{"compound": "AgYScAl", "space_group": "F-43m", "method": "hybrid DFT (HSE06)", "lowest optical-branch frequency at the BZ center (negative for an imaginary mode) [cm⁻¹]": 86.11}
{"compound": "CuInLaSr", "space_group": "F-43m", "method": "DFT-PBEsol", "lowest optical-branch frequency at the BZ center (negative for an imaginary mode) [cm⁻¹]": 50.95}
{"compound": "LaPdSiZn2", "space_group": "Imm2", "method": "DFT-PBEsol", "lowest optical-branch frequency at the BZ center (negative for an imaginary mode) [cm⁻¹]": 57.06}
{"compound": "Pd3PtSr2", "space_group": "R-3m", "system": "+1.6% equibiaxial strain in (10-10)", "method": "DFT-PBEsol", "lowest optical-branch frequency at the BZ center (negative for an imaginary mode) [cm⁻¹]": 80.52}
{"compound": "Fr4BiAsSb4", "space_group": "Fmm2", "method": "DFT-PBEsol", "lowest optical-branch frequency at the BZ center (negative for an imaginary mode) [cm⁻¹]": 12.62}
{"compound": "Ca2FP", "space_group": "Pmmn", "system": "+3% equibiaxial strain in (001), other strain components zero", "method": "PBEsol+D3", "lowest optical-branch frequency at the BZ center (negative for an imaginary mode) [cm⁻¹]": 86.74}
{"compound": "BiIn4Ni", "space_group": "P4/mmm", "method": "hybrid DFT (HSE06)", "lowest optical-branch frequency at the BZ center (negative for an imaginary mode) [cm⁻¹]": 42.28}
{"compound": "HfNbMo2C4", "space_group": "Pmm2", "method": "DFT-PBEsol", "lowest optical-branch frequency at the BZ center (negative for an imaginary mode) [cm⁻¹]": 67.47}